DFT results

Calculations on the elementary step N2H4* → NH2NH* + H* on F-covered Mo(321) with 10.8 preadsorbed F atoms per nm² (1.11 nm² of surface per periodic cell) with rev-vdW-DF2 (remark: not checked against measurements; the layer rearranges into a higher form than its reference, and a lower one may exist) yield a reaction energy E_rxn, non-interacting separate adsorbates of -0.35 eV.
Calculations on the reaction Al(CH3)3Cl* → Al(CH3)2Cl* + CH3* on Al/Cu-terminated η2-CuAl(001) (axes b < c < a) with r²SCAN+rVV10//rev-vdW-DF2 (remark: this method puts whole depositions too far uphill) yield a reaction energy E_rxn, non-interacting separate adsorbates of -0.74 eV.
Calculations on the reaction Co(tmeda)Cl2* + H* → Co(tmeda)Cl* + HCl* on Co/Si-terminated CoSi2(110) (tmeda: tetramethylethylenediamine) with r²SCAN+rVV10//rev-vdW-DF2 (remark: this method puts whole depositions too far uphill) yield a reaction energy E_rxn, non-interacting separate adsorbates of 0.60 eV.
Calculations on AlH(CH3)2F* dissociation to AlH(CH3)2* + F* on the RuAl(110) surface exposing both Al and Ru with rev-vdW-DF2 (remark: this method puts whole depositions too far uphill) yield a reaction energy E_rxn, non-interacting separate adsorbates of -0.01 eV.
Calculations on the Ru(0001) surface step H2O(a) → OH(a) + H(a) (1.9 MeCp/nm² preadsorbed) (1.59 nm² of surface per periodic cell) with r²SCAN+rVV10//rev-vdW-DF2 (remark: not checked against measurements) yield a reaction energy E_rxn, non-interacting separate adsorbates of -0.75 eV.
With rev-vdW-DF2, we obtain for the surface reaction SiF* + H* → HF* + Si* at the Si-terminated HfSi(210) facet (axis convention b < c < a) (remark: not checked against measurements) a reaction energy E_rxn, non-interacting separate adsorbates of 0.75 eV.
With rev-vdW-DF2//r²SCAN+rVV10, we obtain for the etch step (*Ge)GeF3 + Br(g) → *Ge• + GeBrF3(g) (Br• breaking the last Ge-Ge back bond; once the site has reacted with 2 F2) on Ge(100)-(2×1), with one F on each dimer atom (1.28 nm² cell) (remark: not checked against measurements; other bonds change too; without the halogen atom's spin-orbit coupling) an overall reaction energy, separated reactants to separated products of -1.23 eV and a reaction energy before product desorption, relative to the separated reactants of -1.75 eV.
With optB88-vdW//rev-vdW-DF2, we obtain for the reaction CHCCCHCHO* + O* → CHCCCHCO* + OH* on Rh(100) (remark: not checked against measurements) a reaction energy E_rxn, non-interacting separate adsorbates of -0.38 eV.
With HSE06-D3(BJ)//r²SCAN+rVV10, we obtain for the reaction O-H* + O-VO(OiPr)2* → (O)2VO(OiPr)* + iPrOH (later ligand exchange; following O-H* + VO(OiPr)3 → O-VO(OiPr)2* + iPrOH; the grafted V is bonded to one O of the surface) on amorphous SiO2 with 4.1 OH per nm² (1.45 nm² cell) (remark: not checked against measurements; one patch of a glass that a learned potential made) a reaction energy ΔEr to the isolated products of 1.23 eV, a reaction energy with products still adsorbed of 0.62 eV and a desorption energy of the gas-phase product of 0.61 eV.
Calculations on the reaction Nb-O + HCl → Nb-Cl + H-O of one molecule with one Nb-O bond in amorphous Nb2O5 (at one 2.09 Å bond picked for a low transition state, with the attacked Nb bonded to 5 O, and the leaving O to 2 Nb at an angle of 127° to the bond) with PBE0-D3(BJ) on r²SCAN+rVV10 geometries (remark: the same calculation in r2SCAN+rVV10 missed its lab check on reaction energies; a learned potential made the glass; other bonds change too; the search is unsure in glasses with a metal; the molecule falls apart with no barrier; the attacked bond doesn't fully break) yield a reaction energy relative to the gas-phase molecule and the pristine glass (negative = exothermic) of -1.06 eV.
Calculations on the step in which adsorbed Ir(CH2CHCH2)(CO)3 and adsorbed H react to give adsorbed Ir(CO)3 and adsorbed CH3CHCH2 on Ir(100) with rev-vdW-DF2 (remark: this method puts whole depositions too far uphill) yield a reaction energy E_rxn, non-interacting separate adsorbates of 0.06 eV.
With RPBE//rev-vdW-DF2, we obtain for the reaction Al(CH2CHCH2)(N(CH3)2)* → Al(CH2CHCH2)* + N(CH3)2* on Al-terminated Ni2Al3(10-11) (remark: this method puts whole depositions too far uphill) a reaction energy E_rxn, non-interacting separate adsorbates of 0.09 eV.
Calculations on the reaction Mg-O + NH3 → Mg-NH2 + H-O of one molecule with one Mg-O bond in MgSiO3 (amorphous) (averaged over 3 representative bonds) with rev-vdW-DF2 on r²SCAN+rVV10 geometries (remark: the same calculation in r2SCAN+rVV10 missed its lab check on reaction energies; a learned potential made the glass; the search is unsure in glasses with a metal; at some sites the attacked bond doesn't fully break) yield a reaction energy relative to the gas-phase molecule and the pristine glass (negative = exothermic) of 1.67 eV.
Calculations on the etch step (*Si)2SiCl2 → the surface without it + SiCl2(g) (SiCl2 leaving; once the site has reacted with 1 Cl2) on Si(111), with one Cl on each top Si atom (1.15 nm² cell) with RPBE//r²SCAN+rVV10 (remark: not checked against measurements; an adsorbed atom starts beneath the surface; includes the strain of a crowded layer; other bonds change too) yield a ΔE_rxn (to adsorbed products) of -1.01 eV.
With rev-vdW-DF2//r²SCAN+rVV10, we obtain for the etch step (*N)2SiF2 + HCl(g) + NH3(g) → (*N)SiClF2 + *NH + NH3(g) (HCl breaking the Si-N back bond, with NH3 as the proton's relay; once the site has reacted with 1 HF; the site also has a dative bond to *NH2) on (0001) surface of β-Si3N4 terminated by NH2 (6.0 nm⁻²) and NH (6.0 nm⁻²) (computational cell spanning 1.50 nm² in the surface plane) (remark: not checked against measurements; other bonds change too) an overall reaction energy (isolated reactants to isolated products) of -0.50 eV, a ΔEr for the most favorable site identified (isolated reactants → isolated products) of -0.94 eV and an energy of the adsorbed products relative to the separated reactants of -0.45 eV.
Calculations on *CH3C(CH2)OH → *CH3C(CH)OH + *H on NiAl(100) (Al-terminated) with RPBE//rev-vdW-DF2 (remark: not checked against measurements) yield a reaction energy E_rxn, non-interacting separate adsorbates of 0.29 eV.
With RPBE//rev-vdW-DF2, we obtain for the reaction SiI2CH3* → SiICH3* + I* on Si-terminated Mo5Si3(110) (remark: not checked against measurements) a reaction energy E_rxn, non-interacting separate adsorbates of -1.12 eV.
With rev-vdW-DF2, we obtain for Hf(NH3)F4* dissociation to Hf(NH3)F3* + F* on the HfN(100) surface exposing both Hf and N (remark: this method puts whole depositions too far uphill) a reaction energy E_rxn, non-interacting separate adsorbates of 0.64 eV.
With ωB97M-V//r²SCAN+rVV10, we obtain for the etch step *AsH2 + *AsH → *As + AsH3(g) (AsH3 forming from AsH2 and a neighbouring AsH; once the site has reacted with 3 HBr) on clean InAs(110) (simulation cell with a 1.57 nm² cross-section parallel to the surface) (remark: not checked against measurements; other bonds change too; the initial surface may have a lower form) an E_rxn to the separated products, best site found of 0.48 eV.
With rev-vdW-DF2//r²SCAN+rVV10, we obtain for the ligand transfer Cl* + Hacac → acac* + HCl, which hands acac to a top Zn atom (originally bonded to 4 Cl) on δ-ZnCl2(100) (1.82 nm² cell) (remark: not checked against measurements; the product has a lower form) an overall reaction energy, separated reactants to separated products of 0.90 eV and a desorption energy of the volatile product of 0.31 eV.
With RPBE//rev-vdW-DF2, we obtain for the reaction Ti(CH3)Cp2* → Ti(CH3)(Cp)* + (Cp)* on Si/Ti-terminated Ti5Si3(0001) (remark: this method puts whole depositions too far uphill; the program warned about an electronic state; an adsorbate's ring lies on the surface, and has nearly left its metal) a reaction energy E_rxn, non-interacting separate adsorbates of -0.43 eV.
Calculations on the reaction Al(N(CH3)2)2(Cp)* → Al(N(CH3)2)(Cp)* + N(CH3)2* on Al-terminated D023-ZrAl3(110) with r²SCAN+rVV10//rev-vdW-DF2 (remark: this method puts whole depositions too far uphill) yield a reaction energy E_rxn, non-interacting separate adsorbates of -0.61 eV.
With rev-vdW-DF2 on r²SCAN+rVV10 geometries, we obtain for the reaction Ca-O + H2 → Ca-H + H-O of one molecule with one Ca-O bond in CaMgSi2O6 (amorphous) (at one 2.45 Å bond picked for a low product, with the attacked Ca bonded to 5 O, and the leaving O to 1 Si, 1 Mg and 1 Ca at angles of 98° and 137° to the bond) (remark: the same calculation in r2SCAN+rVV10 missed its lab check on reaction energies; a learned potential made the glass; other bonds change too; the search is unsure in glasses with a metal) a reaction energy relative to the gas-phase molecule and the pristine glass (negative = exothermic) of 0.86 eV.
With optB88-vdW//rev-vdW-DF2, we obtain for the reaction CH3NC(CH3)(O)NCH3* → Me-amd* + O* on Co(0001) (Me-amd: N,N'-dimethylacetamidinate) (remark: not checked against measurements) a reaction energy E_rxn, non-interacting separate adsorbates of -1.32 eV.
With r²SCAN+rVV10, we obtain for the etch step *Ni + *Cl → NiCl(g) (the Ni is an adatom, and takes Cl from the terrace) on Ni(111) with 1.2 Cl per nm² on its terrace (0.83 nm² cell) (remark: not checked against measurements) a ΔE_rxn (to adsorbed products) of 0.08 eV and a reaction energy, final state the adsorbed product in its most stable form found of 0.00 eV.
Calculations on the reaction Si-N + H2 → Si-H + H-N of one molecule with one Si-N bond in amorphous Si4O5N2 (at one 1.73 Å bond picked as typical, with the attacked Si bonded to 2 O and 2 N, and the leaving N to 3 Si at angles of 131° and 131° to the bond) with r²SCAN on r²SCAN+rVV10 geometries (remark: the same calculation in r2SCAN+rVV10 missed its lab check on reaction energies; a learned potential made the glass; the attacked bond doesn't fully break) yield a reaction energy relative to the gas-phase molecule and the pristine glass (negative = exothermic) of 1.60 eV.
With rev-vdW-DF2//r²SCAN+rVV10, we obtain for the etch step *ZnCl + HCl(g) → *ZnCl-Cl + H (on 1 O), where Cl is shared with Zn (HCl splitting its H-Cl bond; once the site has reacted with 1 HCl) on bare (10-10) surface of wurtzite ZnO (computational cell spanning 1.34 nm² in the surface plane) (remark: not checked against measurements) an energy of the product state with respect to the non-interacting reactants of -1.81 eV.
Calculations on the reaction MoO2Br* → MoOBr* + O* on Mo/Si-terminated tetragonal MoSi2(110) with optB88-vdW//rev-vdW-DF2 (remark: this method puts whole depositions too far uphill) yield a reaction energy E_rxn, non-interacting separate adsorbates of -0.24 eV.
With rev-vdW-DF2, we obtain for the breakup of surface-bound SiClI3 into surface-bound SiI3 and Cl fragments on (021)-oriented, Si-terminated C49 TiSi2 (crystal axes chosen so that a < c < b) (remark: not checked against measurements; the surface itself rearranges; an adsorbate has partly split) a reaction energy E_rxn, non-interacting separate adsorbates of -1.71 eV.
Calculations on the Al(CH3)2Cl* → Al(CH3)2* + Cl* step on a θ-CuAl2(101) slab with mixed Al/Cu termination with rev-vdW-DF2 (remark: this method puts whole depositions too far uphill) yield a reaction energy E_rxn, non-interacting separate adsorbates of 0.12 eV.
With RPBE//rev-vdW-DF2, we obtain for *AlH(CH3)2 → *AlH(CH3) + *CH3 on IrAl(110) (Al/Ir-terminated, Ir precoverage 15.6 nm⁻²) (1.02 nm² of surface per periodic cell) (remark: this method puts whole depositions too far uphill; a bond is so stretched that an adsorbate may be little more than its pieces; a pose with a barely broken bond is lower; an adsorbed state may be short-lived; it may split as it lands) a reaction energy E_rxn, non-interacting separate adsorbates of -0.86 eV.
Calculations on the reaction Co(CO)2* → Co(CO)* + CO* on Al/Co-terminated CoAl(110) precovered with 13.2 Al per nm² (0.91 nm² cell) with RPBE//rev-vdW-DF2 (remark: this method puts whole depositions too far uphill) yield a reaction energy E_rxn, non-interacting separate adsorbates of -0.12 eV.